Simulation summary

gaseous Ta(NEt2)3, name: tris(diethylamido)tantalum
functional: binary-encounter-Bethe (BEB) theory on Hartree-Fock orbitals with an ωB97M-V threshold
remark: not checked against measurements; Hartree-Fock's electronic state may differ from DFT's
rate coefficient for ionization by electron impact (Maxwell–Boltzmann distribution, k_BT_e = 2 eV): 5.6e-15 m³/s
rate coefficient for ionization by electron impact (Maxwell–Boltzmann distribution, k_BT_e = 3 eV): 2.1e-14 m³/s
rate coefficient for ionization by electron impact (Maxwell–Boltzmann distribution, k_BT_e = 5 eV): 8.3e-14 m³/s
rate coefficient for ionization by electron impact (Maxwell–Boltzmann distribution, k_BT_e = 10 eV): 3.4e-13 m³/s

Mo/Mo via interface, bcc (110) on both sides, with 7.1 N atoms/nm² at the interface, listed from the bottom up, close-packed rows parallel
functional: RPBE
remark: the same calculation in r2SCAN missed its lab check; an idealized interface
minimum work of separation: 3.30 J m-2

otherwise hydrogen-covered silicon (001)-(2×1) surface with SB steps in the rebonded configuration, reaction AsCl3(g) → AsCl2* + Cl* (dissociative adsorption) at two neighbouring rebonded atoms at a step's foot (bare Si and bare Si), 4.73 nm² cell
functional: r2SCAN+rVV10
remark: not checked against measurements
precursor-state adsorption energy before reaction (negative = bound): -1.55 eV
energy of the product relative to the separated reactants: -3.29 eV

amorphous Si3N4 with 4.3 NH2 and 4.3 NH per nm², reaction Mo(CO)6 → MoC6O6(NH2)* (in which the surface's Si-N bond parts, with what it took from the surface in brackets) at a full inhibitor layer of 2,2,6,6-tetramethyl-3,5-heptanedione (enol) (bound by Hthd + NH2* → C11H19O2* + NH3; 1.7 per nm²), less one molecule per cell,, 1.16 nm² cell, gas at 10 Pa
functional: transition-state theory on optB88-vdW//r2SCAN+rVV10
remark: not checked against measurements; its edge-sharing tetrahedra may be unusually reactive; one patch of a glass that a learned potential made; the reference layer relaxed to a lower form; the slab has a lower form; with estimated vibrations
log10 of the rate constant from the adsorbed state in s⁻¹ at 250 °C: -2.8